Rh5Pt3 (P4/mmm)
functional: r²SCAN
elastic shear modulus: 128 GPa
modulus of elasticity in tension: 331 GPa
Poisson's ratio (μ): 0.30
ρ_calc: 15.9 g/cm3
B: 269 GPa
A^U: 0.23

yttrium bromide (YBr3) (R-3)
functional: r²SCAN+rVV10
elastic shear modulus: 6.7 GPa
modulus of elasticity in tension: 17.1 GPa
Poisson's ratio (μ): 0.27
ρ_calc: 3.99 g/cm3
B: 12.1 GPa
A^U: 0.71
observed: density = 3.95 g/cm³ (FeCl3 type)

TiCrGe (P-62m)
functional: r²SCAN
elastic shear modulus: 87.6 GPa
modulus of elasticity in tension: 212 GPa
Poisson's ratio (μ): 0.21
ρ_calc: 6.34 g/cm3
B: 118 GPa
A^U: 0.36

Ag2HgSnSe2S2 (Fmm2)
functional: r²SCAN+rVV10
elastic shear modulus: 11.7 GPa
modulus of elasticity in tension: 32.5 GPa
Poisson's ratio (μ): 0.40
ρ_calc: 6.06 g/cm3
B: 51.7 GPa
A^U: 1.2